Computed values

We ran DD-PBE0 on HSE06 geometries on C on O's site next to Ga on Al's site in α-Al2O3 (space group R-3c) (charge +3, spin 1/2, about C1 symmetry) and found that its summed spin population Σρ(Al) is 0.07 electrons, its summed spin population Σρ(C) is 0.60 electrons, its summed spin population Σρ(Ga) is 0.03 electrons and its summed spin population Σρ(O) is 0.30 electrons.